CoLaP (space group I41md) by r2SCAN+rVV10 (remark: doubtful: a missing or small moment may come from starting with too little spin, or none) => DOS within ~0.2 eV of E_F 0.981 states/eV per atom
CuInSn (space group P21/m) by optB86b-vdW => DOS within ~0.2 eV of E_F 0.310 states/eV per atom
Ga2Ge2Sr (space group P-3m1) by SG4 => DOS within ~0.2 eV of E_F 0.206 states/eV per atom
Al2BiSbTe4 (space group P2/m) by r2SCAN => DOS within ~0.2 eV of E_F 0.439 states/eV per atom